First-principles data

At the PET-OMat-S (machine-learned potential) level, Sn₂SSe₃ (space group P-3m1) (ordering with P-3m1 symmetry, 12% of pairs unlike) (remark: doubtful: it includes the strain energy of another functional's geometry) shows a configurational energy (P3m1 ordering taken as zero) of -0.793 meV/atom.

At the PW91 level, MoSSe (space group P-3m1) (remark: doubtful: it includes the strain energy of another functional's geometry) shows a configurational energy (P3m1 ordering taken as zero) of 1.628 meV/atom.

According to r²SCAN+D3(BJ), In₄Se₃S (space group P-3m1) (ordering with P-3m1 symmetry, 0% of pairs unlike) has a configurational energy (P3m1 ordering taken as zero) of -0.323 meV/atom.

According to PBE+D3(BJ), W₂S₃Se (space group P-6m2) has a configurational energy (P3m1 ordering taken as zero) of 1.968 meV/atom.

According to GFN1-xTB (tight binding), Mo₂S₃Se (space group P-6m2) (ordering with P-6m2 symmetry, 15% of pairs unlike) (remark: doubtful: it relaxed to a cell whose proportions differ from the given one's by over 8%) has a configurational energy (P3m1 ordering taken as zero) of -7.767 meV/atom.